Simulation summary

Formula; Case; Theory; Remark; Result
hydroxylated In2O3(111) (bixbyite) with 3.4 μ-OH per nm²; reaction O-H* + SiCl4 → O-SiCl3* + HCl (first ligand exchange), simulation box cross-sectional area: 1.78 nm2; HSE06-D3(BJ)//r2SCAN+rVV10; "r2SCAN+rVV10 missed its lab check on barriers; a barrierless path may exist; a higher saddle may lie on the way; the saddle covers only a later part of the step; the saddle covers only part of the step"; reverse barrier from the adsorbed products 0.01 eV
hydroxylated α-Al2O3(0001), with 15.3 bridging OH per nm²; reaction O-H* + WCl6 → O-WCl5* + HCl (first ligand exchange), 1.37 nm² cell; rev-vdW-DF2//r2SCAN+rVV10; "r2SCAN+rVV10 missed its lab check on barriers; a higher saddle may lie on the way; other bonds change too; the saddle covers only a later part of the step; the saddle covers only part of the step"; reverse barrier from the adsorbed products 0.62 eV
SiO2(10-10) face of α-quartz with a vicinal silanol density of 7.6 per nm²; reaction O-H* + SiMe3(NMe2) → O-SiMe3* + HNMe2 (first ligand exchange), slab model with a 1.31 nm² lateral cell; RPBE//r2SCAN+rVV10; "r2SCAN+rVV10 missed its lab check on barriers; a barrierless path may exist; a higher saddle may lie on the way; a lower path may exist; other bonds change too; the saddle covers only a later part of the step; the saddle covers only part of the step"; reverse barrier from the adsorbed products 1.92 eV
dangling bond on Si back-bonded to one Ge, one O and one Si near the interface between SiO2 and Si0.5Ge0.5(001) strained to the Si lattice; 0.7 Å into the Si0.5Ge0.5 from interface 2, total charge 0, reaction: Si-H + HF → Si-F + H2; DFT-HSE06; "one path at one site in one model; the products have a lower arrangement; not checked against measurements"; "E_TS − E_FS 1.65 eV; reaction energy (negative = exothermic) -0.33 eV"
NH2/NH-terminated β-Si3N4(0001) (6.0 NH2/nm², 6.0 NH/nm²); "etch step (*N)2(*NH)Sn(NH2) + HCl(g) → (*N)2(*NH)SnCl + NH3(g) (HCl replacing NH2; Sn in place of the reacting Si atom), simulation box with 1.50 nm² in-plane area"; r2SCAN+rVV10; "this method missed its lab check on barriers; a higher saddle may lie on the way; the saddle covers only a later part of the step; the saddle covers only part of the step"; reverse barrier from the adsorbed products 0.18 eV
4H-SiC(11-20), bare; etch step CCl4(g) → CCl3 (on 1 Si) + Cl (on 1 Si), where the CCl3 is held only through its Cl, with no bond from its C to the surface (CCl4 breaking its C-Cl bond), periodic surface cell, 1.07 nm² in area; RPBE//r2SCAN+rVV10; "not checked against measurements; a far lower form of the product probably exists"; E_b,rev 0.19 eV
bare monoclinic HfO2(001); "etch step *HfBr2 + HBr(g) → *HfBr2-Br + H (on 1 O), where Br is shared with Hf (HBr splitting its H-Br bond; once the site has reacted with 2 HBr), 1.06 nm² cell"; HSE06-D3(BJ)//r2SCAN+rVV10; "not checked against measurements; other bonds change too; the product isn't quite the equation's; the surface is metastable, as it has a lower form"; E_b,rev 1.17 eV
a Si dangling bond (backed by two Si and one O) near the interface of Al2O3 on Si(001); 0.6 Å into the Si from interface 2, the lower (001) face of Si against Al2O3, total charge 0, reaction: Si• + HF → Si-F + H; HISS; "one path at one site in one model; the released atom ends up bonded, not free; an end point may not be fully relaxed; more than one step, with one saddle converged; not checked against measurements"; E_TS − E_FS 2.00 eV
otherwise pristine AlN(10-10) surface; "reaction Zn(C2H5)2(g) + NH2* → NH(ZnC2H5)* + C2H6(g) (exchange with a surface group; the two bonds swap partners) at a surface Al atom, H* on a neighboring N, 1.23 nm² periodic cell"; rev-vdW-DF2//r2SCAN+rVV10; "not checked against measurements; a barrierless path may exist; a higher saddle may lie on the way; a lower path may exist; the saddle covers only a later part of the step; the saddle covers only part of the step"; reverse barrier from the adsorbed products 0.36 eV
bare Au(111) surface; reaction MoO2Cl2 → MoO2Cl* + Cl* (dissociative adsorption), slab model with a 1.16 nm² lateral cell; RPBE//r2SCAN+rVV10; "r2SCAN+rVV10 missed its lab check on barriers; a higher saddle may lie on the way; the saddle covers only a later part of the step; the saddle covers only part of the step"; energy barrier of the reverse step 0.07 eV
a Si dangling bond (backed by two Si and one Ge) near the interface of SiO2 on Si0.75Ge0.25(110) strained to Si; 0.8 Å into the Si0.75Ge0.25 from interface 2, total charge 0, reaction: Si• + H2O → Si-OH + H; r2SCAN+rVV10; "one path at one site in one model; the bonds that change differ from those named; the released atom ends up bonded, not free; not checked against measurements"; E_TS − E_FS 0.44 eV
O vacancy near the interface of a-HfO2 on ML WS2; 3.2 Å into the amorphous HfO2 from interface 1, total charge 0, reaction: among the atoms of the O vacancy + H2, a step that breaks Hf-H and forms Hf-H; HSE06+D3(BJ); "one path at one site in one model; a more direct path may be much lower; a doubtful saddle; no saddle lies above both ends; not checked against measurements"; E_TS − E_FS 1.39 eV
H-passivated Al0.25Ga0.75N(0001), except at the reaction site; "reaction Mg(C5H5)2(g) + NH2* → NH(MgC5H5)* + C5H6(g) (exchange with a surface group; the two bonds swap partners) at a surface Ga atom, H coverage of 3/4 monolayer, adjacent Ga-H group, surface supercell of 1.04 nm²"; rev-vdW-DF2//r2SCAN+rVV10; "not checked against measurements; a higher saddle may lie on the way; one random arrangement of the alloy; the saddle covers only a later part of the step; the saddle covers only part of the step; the surface rearranged as it relaxed"; reverse barrier from the adsorbed products 0.67 eV
hydroxylated monoclinic ZrO2(001) with 7.5 bridging OH/nm²; reaction O-H* + HfCl4 → O-HfCl3* + HCl (first ligand exchange), slab model with a 1.07 nm² lateral cell; ωB97M-V//r2SCAN+rVV10; "r2SCAN+rVV10 missed its lab check on barriers; a higher saddle may lie on the way; a lower path may exist; the saddle covers only a later part of the step; the saddle covers only part of the step"; reverse barrier from the adsorbed products 0.66 eV
N3≡Ga• dangling bond near the SiO2/Al0.25Ga0.75N polar-face interfaces; 0.6 Å into the Al0.25Ga0.75N from interface 1, the metal face, (0001), of Al0.25Ga0.75N against SiO2, total charge 0, reaction: among the atoms of Ga-H + HCl, a step that breaks Ga-O, Ga-H and Cl-H and forms Al-Cl and H-H; HISS; "one path at one site in one model; a more direct path may be much lower; an end point may not be fully relaxed; may include a change elsewhere in the stack; more than one step, with one saddle converged; the path dips below its end; not checked against measurements"; E_TS − E_FS 1.53 eV
H-terminated Ge(001)-(2×1) except at the reaction site; "reaction BCl2* + H* → BCl* + HCl(g) (elimination from an adsorbed fragment; the group's Cl leaves with the other site's H, and its B atom bonds to that site) at the two atoms of one dimer (Ge-BCl2 and Ge-H), slab model with a 2.56 nm² lateral cell"; ωB97M-V//r2SCAN+rVV10; "not checked against measurements; other bonds change too"; reverse barrier from the adsorbed products 0.48 eV
near-interface O vacancy in GeO2/Ge(001); 2.1 Å into the amorphous GeO2 from interface 1, total charge 0, reaction: Ge-Ge + HF → Ge-F + H-Ge; r2SCAN+rVV10; "one path at one site in one model; not checked against measurements"; E_TS − E_FS 1.59 eV
dimerized Si(100)-(2×1) with one terminal Si-F bond per dimer atom; etch step (*Si)2(*SiF)SiF + Cl2(g) → (*Si)2SiClF + *SiClF (Cl2 breaking the Si-Si dimer bond), simulation box with 1.18 nm² in-plane area; RPBE//r2SCAN+rVV10; "r2SCAN+rVV10 missed its lab check on barriers; a lower path may exist; for an etchant aimed at that atom, though a free one may go elsewhere; the molecule's second half may instead land elsewhere or escape"; E_a (reverse) 3.22 eV
GaN(10-10), with one NH2 on each top Ga and one H on each top N; etch step *NH + HBr(g) → Br (held as an anion, near the surface but with no covalent bond to it) + *NH-H (HBr splitting its H-Br bond), 0.99 nm² cell; HSE06-D3(BJ)//r2SCAN+rVV10; "not checked against measurements; a barrierless path may exist; a higher saddle may lie on the way; a lower path may exist; the saddle covers only a later part of the step; the saddle covers only part of the step; the saddle may be that of another motion"; energy barrier for the reverse reaction, starting from an intermediate 2.33 eV
trivalent silicon center bonded to two Si and one O near the interface of (001) silicon with a SiO2 interlayer capped by HfO2 (model 2); 0.5 Å into the Si from interface 1, the upper (001) face of Si against SiO2, total charge -1, reaction: Si-H + H in a bond of the channel → bare Si + H2; DFT-r2SCAN; "one path at one site in one model; the bonds that change differ from those named; an end point may not be fully relaxed; the products have a lower arrangement; the same calculation in HSE06 missed its lab check"; E_TS − E_FS 0.96 eV
regular Ga-O bond near the interface of SiO2-covered polar GaN faces; 0.0 Å into the GaN from interface 1, the Ga face, (0001), of GaN against SiO2, total charge 0, reaction: Ga-O + H2O → Ga-OH + H-O; RPBE; "one path at one site in one model; the end is hardly a minimum; not checked against measurements"; "E_TS − E_FS 0.01 eV; reaction energy (negative = exothermic) 0.10 eV"
an O vacancy near the interface of amorphous Al2O3 on amorphous InGaZn4O7; 0.4 Å into the amorphous Al2O3 from interface 2, total charge +2, reaction: H in the O vacancy + H on a nearby anion → the vacancy + H2; DFT-r2SCAN; "one path at one site in one model; an end point may not be fully relaxed; the climb out of an intermediate well exceeds this barrier; more than one step, with one saddle converged; not checked against measurements"; E_TS − E_FS 0.08 eV
intact Si–Si bond near the interface between SiO2 and relaxed Si0.25Ge0.75(001); 0.7 Å into the Si0.25Ge0.75 from interface 2, total charge 0, reaction: Si-Si + NH3 → Si-NH2 + H-Si; r2SCAN+rVV10; "one path at one site in one model; an end point may not be fully relaxed; not checked against measurements"; E_TS − E_FS 2.10 eV
near-interface O vacancy in HfO2/Si(001); 6.5 Å into the amorphous HfO2 from interface 1, the upper (001) face of Si against HfO2, total charge 0, reaction: the O vacancy + H2 → 2 H on its cations; RPBE; "one path at one site in one model; the H2 is bound to the site; a doubtful saddle; no saddle lies above both ends; not checked against measurements"; E_TS − E_FS 1.77 eV
bare Mo(110) surface; reaction Mo(CO)6 → Mo(CO)5* + CO* (dissociative adsorption), slab model with a 1.12 nm² lateral cell; r2SCAN+rVV10; "this method missed its lab check on barriers; a higher saddle may lie on the way; the saddle covers only a later part of the step; the saddle covers only part of the step"; energy barrier of the reverse step 0.45 eV
hydroxylated (0001) surface of hexagonal La2O3 with 10.0 OH groups per nm²; reaction OH* + NH3 → NH2* + H2O (surface group's replacement), slab model with a 1.20 nm² lateral cell; r2SCAN+rVV10; "not checked against measurements; a higher saddle may lie on the way; a lower path may exist; the product isn't quite the equation's; the saddle covers only a later part of the step; the saddle covers only part of the step"; reverse barrier from the adsorbed products 0.00 eV
vacant oxygen site near the boundary between (001)-oriented SnO and its amorphous Al2O3 overlayer; 2.7 Å into the amorphous Al2O3 from interface 1, total charge 0, reaction: the O vacancy + H2 → 2 H on its cations; HISS; "one path at one site in one model; the products have a lower arrangement; not checked against measurements"; "E_TS − E_FS 1.75 eV; reaction energy (negative = exothermic) -1.24 eV"
a Ge dangling bond (backed by two Ge and one O) near the interface of Al2O3 on Ge(001); 0.3 Å into the Ge from interface 2, the lower (001) face of Ge against Al2O3, total charge 0, reaction: Ge-H → H in one of that atom's back bonds; DFT-HSE06; "one path at one site in one model; the bonds that change differ from those named; the products have a lower arrangement; not checked against measurements"; "E_TS − E_FS 0.34 eV; reaction energy (negative = exothermic) 0.74 eV"
an O vacancy near the interface of amorphous Al2O3 on amorphous SiO2; 5.2 Å into the amorphous Al2O3 from interface 1, total charge +2, reaction: H in the O vacancy + H on a nearby anion → the vacancy + H2; HISS; "one path at one site in one model; the vacancy has moved by the end; an end point may not be fully relaxed; may include a change elsewhere in the stack; not checked against measurements"; "E_TS − E_FS 1.40 eV; reaction energy (negative = exothermic) -0.83 eV"
an O vacancy near the interface of amorphous HfO2 on monolayer MoS2; 6.1 Å into the amorphous HfO2 from interface 1, total charge +2, reaction: H in the O vacancy + H on a nearby anion → the vacancy + H2; HISS; "one path at one site in one model; the products have a lower arrangement; not checked against measurements"; E_TS − E_FS 0.12 eV
adsorbate-free InAs(110); "etch step *InCl2 + Cl2(g) → *InCl2-Cl + Cl (on 1 As) (Cl2 splitting its Cl-Cl bond; once the site has reacted with 2 Cl2), periodic surface cell, 1.57 nm² in area"; r2SCAN+rVV10; "not checked against measurements; a higher saddle may lie on the way; a lower path may exist; other bonds change too; the product isn't quite the equation's; the saddle covers only a later part of the step; the saddle covers only part of the step; the saddle may be that of another motion"; E_b,rev 1.76 eV
chlorinated (110) face of rutile-phase TiO2 carrying 2.6 terminally bound and 2.6 bridge-bonded chlorine atoms per nm²; etch step *TiCl2 + HF(g) → *TiCl2-F + H (on 1 O), where F is shared with Ti (HF splitting its H-F bond), before the step, one Ti at the site has bonded neighbors O at 1.83, 1.84, 1.96, 2.01 Å and Cl at 2.47, 2.50 Å, simulation cell area 1.15 nm²; HSE06-D3(BJ)//r2SCAN+rVV10; "not checked against measurements; a higher saddle may lie on the way; includes the strain of a crowded layer; other bonds change too; sensitive to the slab's thickness; the product isn't quite the equation's; the saddle covers only a later part of the step; the saddle covers only part of the step"; E_b,rev 1.27 eV